the gas-phase reaction La(NH2)3 → La(NH2)2 + NH2 / PBE0-D3(BJ) (remark: not checked against measurements) / bond dissociation enthalpy at 298 K: 378.7 kJ/mol / reaction entropy at 298 K and 1 bar: 163 J/(mol K)
amorphous SiO$_{2}$ surface bearing 4.1 OH groups per nm², reaction O-H* + AlMe3 → O-AlMe2* + CH4 (AlMe3 = trimethylaluminium) at a full inhibitor layer of bis(dimethylamino)dimethylsilane (bound by SiMe2(NMe2)2 + H* → SiC4H12N* + C2H7N; 2.1 per nm²), in-plane cell area 1.45 nm², pressure of the gas 10 Pa / transition-state theory on r2SCAN+rVV10 (remark: not checked against measurements; one patch of a glass that a learned potential made; the slab has a lower form; with estimated vibrations) / log10 of the net rate per site in s⁻¹, ignoring competing reactions (150 °C): -2.2 / log10 of the net rate per site in s⁻¹, ignoring competing reactions (250 °C): -1.5 / log10 of the net rate per site in s⁻¹, ignoring competing reactions (350 °C): -1.5
rs-Al$_{0.67}$Sc$_{0.33}$N with 50 cation% Ga, fully relaxed, single Ga$_{24}$Sc$_{16}$Al$_{8}$N$_{48}$ SQS / r2SCAN+rVV10 (remark: the same calculation in HSE06 missed its lab check) / calculated band gap (counting any defect levels): 2.21 eV
substrate-free Hf$_{0.5}$Zr$_{0.5}$O$_{2}$ film 3 cation layers thick, cut parallel to the ($\bar{1}$11) plane of the monoclinic P21/c crystal, cations ordered in alternating Hf and Zr planes, 4 H$_{2}$O per surface, in-plane cell area 44 Å² / r2SCAN+rVV10 (remark: not checked against measurements; some molecules are loosely bound and turn easily; sensitive to the arrangement of H) / magnitude of the difference between its faces' vacuum levels: 0.02 eV / change in ionisation energy from the bare film (from the bulk band edge, mean of both faces): -1.64 eV
Si(111) with a full top-site H termination (one H per top Si atom) after adsorbing 6.9 H per nm², 1.15 nm² supercell / r2SCAN+rVV10 (remark: a rebuilt layer, which a real surface needn't reach; from a provisional projection) / mean ICOHP of the intact back bonds to Si before the modification (surface Si bonded to 1 H of the added atoms): -5.54 eV / mean ICOHP of the intact back bonds to Si after the modification (surface Si bonded to 1 H of the added atoms): -5.63 eV
amorphous InGaZnO_x (In/Ga/Zn molar ratio 1/1/4), nearest metal to an H on metal at an O vacancy holding two H (charge 0) / HSE06 ΔSCF on r2SCAN geometries (remark: not checked against measurements; a learned potential made the glass; some sites include a lasting rearrangement of the glass) / core-level Zn 2p binding-energy shift (relative to its element's mean in the defect-free film, mean over 5 sites where that is Zn): 0.18 eV / core-level Zn 2p binding-energy shift (relative to its element's mean in the defect-free film, lowest of 5 sites where that is Zn): -0.21 eV / core-level Zn 2p binding-energy shift (relative to its element's mean in the defect-free film, highest of 5 sites where that is Zn): 0.48 eV / scatter (1σ) of the core-level Zn 2p binding-energy shift (over 5 sites where that is Zn): 0.29 eV
a 2-atom Co cluster on monolayer 1T-HfS2 / r2SCAN+rVV10 (remark: this method missed its lab check; reactions weren't searched for, so a lower one may exist) / energy of a form that breaks surface bonds, relative to the lowest intact form: -0.34 eV
ferroelectric Pca21-phase Hf$_{0.5}$Zr$_{0.5}$O$_{2}$ with uncompensated V_O (1.56% of O sites), (111)-oriented film at 0% biaxial strain, single Hf$_{16}$Zr$_{16}$O$_{63}$ special quasirandom structure / r2SCAN+rVV10 (remark: not checked against measurements) / lattice constant a: 5.249 Å / lattice constant b: 5.042 Å / lattice constant c: 5.055 Å
amorphous hydrogenated silicon carbonitride (a-SiCN:H) containing 21 at.% hydrogen (Si$_{46}$N$_{32}$C$_{26}$H$_{28}$ model), one NO molecule, deepest energy well in a single cell, centered 2.16 Å from the closest atom of the undisturbed matrix, with a closest contact of 2.21 Å between O and H / rev-vdW-DF2 on r2SCAN+rVV10 geometries (remark: not checked against measurements; the glass is a bond-switching model; the search can miss sites where the gas takes an electron or reacts; for the intact gas, which may also react with the glass) / solution energy (from the free gas, negative if bound): -0.08 eV
parallel-plate capacitor of wurtzite-type AlN(0001) with both Nb(110) plates grounded, sharp-interface monodomain model, 8 cation planes, Nb (bcc, Im-3m) strained to the film's in-plane cell / r2SCAN+rVV10 (remark: the same calculation in HSE06 missed its lab check) / electron barrier (interface that the polarization points away from): 2.18 eV / electron barrier (interface that the polarization points toward): 2.74 eV / hole barrier (interface that the polarization points away from): 2.76 eV / hole barrier (interface that the polarization points toward): 2.20 eV
amorphous HfO2 on amorphous SiO2, Si atom (bonded to 3 O at 1.54 to 1.56 Å; 2.2 Å from the defect's centre; 3.6 Å into the amorphous SiO2 from the interface) at an O vacancy (charge +2; 3.1 Å into the amorphous SiO2 from the interface) in a stack / PBEsol ΔSCF on HSE06 geometries (remark: atoms' shifts narrowly missed their lab check; one small model of the interface; includes a wider rearrangement of the stack; a final state kept from drawing electrons into an empty level; the frozen core made Si's shifts 12% too large in test molecules; not converged with the cell's size) / core-level Si 2p binding-energy shift (relative to the mean line inside the amorphous SiO2 without the defect): 1.96 eV / initial-state part of the Si 2p shift (relative to the mean line inside the amorphous SiO2 without the defect): 2.14 eV
otherwise H-covered Ge(001) with a (2×1) reconstruction, reaction SiH3CH3(g) → SiH2CH3* + H* (dissociative adsorption) at the two atoms of one dimer (bare Ge and bare Ge), 2.56 nm² supercell / transition-state theory on RPBE//r2SCAN+rVV10 (remark: r2SCAN+rVV10 missed its lab check on barriers) / log10 of the rate of crossing the barrier in s⁻¹ (from the gas at 1 Torr, per free site, 300 °C): -4.9 / log10 of the rate of crossing the barrier in s⁻¹ (from the gas at 1 Torr, per free site, 400 °C): -3.9 / log10 of the rate of crossing the barrier in s⁻¹ (from the gas at 1 Torr, per free site, 500 °C): -3.1
initially unpassivated copper (110) surface with oxygen adsorbed to an areal density of 22.3 atoms/nm², removal of one surface atom as CuO(g), 0.72 nm² supercell / rev-vdW-DF2//r2SCAN+rVV10 (remark: not checked against measurements; a rebuilt layer, which a real surface needn't reach; an upper bound; r2SCAN+rVV10's magnetism here may be an artefact) / removal energy (at the easiest site found, with any ligands taken from the surface): 5.13 eV
silicon carbide (SiC) (P6$_{3}$mc, hexagonal), C-site B at the C-core 90° partial (Shockley type, basal plane), 4H polytype, Burgers vector 1/3⟨1-100⟩, line along ⟨11-20⟩, glide plane (0001), core structure: glide set, with the single-period reconstruction, one defect per 12.3 Å of line / HSE06 on r2SCAN geometries (remark: the same calculation in r2SCAN missed its lab check in Si) / binding energy to the dislocation (positive if they attract, charge -1): 1.09 eV / binding energy to the dislocation (positive if they attract, charge +1): 2.66 eV / binding energy to the dislocation (positive if they attract, charge 0): 1.91 eV
cubic diamond (carbon), $\mathrm{Mg_{C}}$ center, charge +1, spin 3/2, about Td symmetry, nucleus: C with 3 C at 1.49 Å and 1 Mg at 1.87 Å, with the most spin, mean of 4 alike / HSE06 / principal ¹³C hyperfine value (smallest in size): 2.28 MHz / principal ¹³C hyperfine value (middle in size): 2.28 MHz / principal ¹³C hyperfine value (largest in size): 58.6 MHz / core-polarization part of the isotropic ¹³C hyperfine coupling: -22.2 MHz
AlH(CH$_{3}$)$_{2}$* → AlH(CH$_{3}$)* + CH$_{3}$* on Al/Sc-terminated Al$_{3}$Sc(111) / rev-vdW-DF2 (remark: this method missed its lab check) / activation barrier from the adsorbed reactant: 0.45 eV / energy of the transition state relative to the gas-phase reactant: -1.17 eV